rhombohedral InGa3S4 (R3m), neutral vacant sulfur site (site 2 of 4), 32-atom cell, from the pure elements
functional: rVV10
E_f: 1.9 eV